Calculated properties

With r²SCAN+U, we obtain for melilite-type Sr₂CoGe₂O₇ a gap slope with pressure of 2.0 meV/GPa, a theoretical gap slope with log volume of -0.17 eV, a theoretical least direct gap slope with log volume of -0.09 eV, a log moment slope with log volume of 0.01 and a hydrostatic bulk modulus of 85.0 GPa.
With r²SCAN, we obtain for Bi2 Fe1 Pt1 Zr2 [I4̄2d] a gap slope with pressure of 58.3 meV/GPa, a theoretical gap slope with log volume of -7.61 eV, a theoretical least direct gap slope with log volume of -8.07 eV and a hydrostatic bulk modulus of 130 GPa.
With r²SCAN+rVV10, we obtain for Ga1 La1 Se3 [C2/m] a gap slope with pressure of -30.7 meV/GPa, a theoretical gap slope with log volume of 1.62 eV, a theoretical least direct gap slope with log volume of 1.89 eV and a hydrostatic bulk modulus of 52.7 GPa.
With r²SCAN, we obtain for B2 S4 Sn1 [P2₁/c] a gap slope with pressure of -142 meV/GPa, a theoretical gap slope with log volume of 4.85 eV, a theoretical least direct gap slope with log volume of 4.31 eV and a hydrostatic bulk modulus of 34.1 GPa.
Calculations on BaCaS2 [R-3m] with r²SCAN+rVV10 yield a gap slope with pressure of -41.1 meV/GPa, a theoretical gap slope with log volume of 2.18 eV, a theoretical least direct gap slope with log volume of 2.08 eV and a hydrostatic bulk modulus of 53.2 GPa.
Calculations on F6 Ga1 Zn1 [R3̄] with r²SCAN yield a gap slope with pressure of -9.4 meV/GPa, a theoretical gap slope with log volume of 0.32 eV, a theoretical least direct gap slope with log volume of 0.83 eV, a log moment slope with log volume of 0.02 and a hydrostatic bulk modulus of 33.6 GPa.
With r²SCAN, we obtain for sodium thiophosphate [I4̄3m] a gap slope with pressure of -59.8 meV/GPa, a theoretical gap slope with log volume of 1.60 eV, a theoretical least direct gap slope with log volume of 1.60 eV and a hydrostatic bulk modulus of 26.8 GPa.
With r²SCAN+rVV10, we obtain for Ba2 In1 La1 Se5 [Cmc2₁] a gap slope with pressure of -15.1 meV/GPa, a theoretical gap slope with log volume of 0.56 eV, a theoretical least direct gap slope with log volume of 0.56 eV and a hydrostatic bulk modulus of 37.0 GPa.
With r²SCAN, we obtain for F6 In3 Sc1 [I4/m] a gap slope with pressure of -164 meV/GPa, a theoretical gap slope with log volume of 6.30 eV, a theoretical least direct gap slope with log volume of 4.73 eV and a hydrostatic bulk modulus of 38.4 GPa.
Calculations on La2 Mo1 O6 [I4₁/acd] with r²SCAN yield a gap slope with pressure of -47.6 meV/GPa, a theoretical gap slope with log volume of 4.93 eV, a theoretical least direct gap slope with log volume of 4.04 eV and a hydrostatic bulk modulus of 104 GPa.
Calculations on Ba2 Co1 Cu2 O2 S2 [I4/mmm] with r²SCAN yield a gap slope with pressure of 43.9 meV/GPa, a theoretical gap slope with log volume of -3.65 eV, a theoretical least direct gap slope with log volume of -3.65 eV, a log moment slope with log volume of 0.11 and a hydrostatic bulk modulus of 83.3 GPa.
Calculations on K1 Pt2 S3 [R3̄m] with r²SCAN yield a gap slope with pressure of -42.8 meV/GPa, a theoretical gap slope with log volume of 1.36 eV, a theoretical least direct gap slope with log volume of 1.38 eV and a hydrostatic bulk modulus of 31.8 GPa.
Calculations on CaAg2SnSe4 [I222] with r²SCAN+rVV10 yield a gap slope with pressure of -174 meV/GPa, a theoretical gap slope with log volume of 5.36 eV, a theoretical least direct gap slope with log volume of 4.91 eV and a hydrostatic bulk modulus of 30.8 GPa.
With r²SCAN, we obtain for PdCr6S8 [R-3] a gap slope with pressure of -2.8 meV/GPa, a theoretical gap slope with log volume of 0.14 eV, a theoretical least direct gap slope with log volume of -0.29 eV, a log moment slope with log volume of 0.61 and a hydrostatic bulk modulus of 49.2 GPa.
Calculations on Cs2 Ge1 P2 [Ibam] with r²SCAN+rVV10 yield a gap slope with pressure of -24.4 meV/GPa, a theoretical gap slope with log volume of 0.52 eV, a theoretical least direct gap slope with log volume of 0.31 eV and a hydrostatic bulk modulus of 21.5 GPa.
With r²SCAN+U, we obtain for Ba1 Mn2 O3 [Immm] a gap slope with pressure of 7.0 meV/GPa, a theoretical gap slope with log volume of -0.78 eV, a theoretical least direct gap slope with log volume of -0.57 eV, a log moment slope with log volume of 0.13 and a hydrostatic bulk modulus of 111 GPa.